Calculated properties

rev-vdW-DF2 run on Ti(CH2)* on Si/Ti-terminated Ti5Si3(0001) (remark: the program warned about an electronic state) finished: maximum C-H bond length within the adsorbate = 1.17 Å
rev-vdW-DF2 run on CH3CH2OH adsorbed on Ru(0001) precovered with 1.3 cod per nm², 1.59 nm² cell, cod: 1,5-cyclooctadiene finished: maximum C-H bond length within the adsorbate = 1.11 Å, C–C bond distance in the adsorbate = 1.51 Å, C–O bond length in the adsorbate = 1.45 Å, O–H bond length in the adsorbate = 0.99 Å
rev-vdW-DF2 run on SiF3CH3/Pt(111) adsorption system finished: maximum C-H bond length within the adsorbate = 1.11 Å, C–Si bond length in the adsorbate = 1.83 Å, maximum Si-F bond length within the adsorbate = 1.60 Å
rev-vdW-DF2 run on C2H6/Ir(100) adsorption system finished: maximum C-H bond length within the adsorbate = 1.12 Å, C–C bond distance in the adsorbate = 1.52 Å